Calculated properties

compound	space group	theory	mass density [g/cm³]	energy above the lowest-energy combination of other phases [meV atom⁻¹]
NiSb₂O₄	P4₂/mbc	r2SCAN+U+rVV10	5.86	-24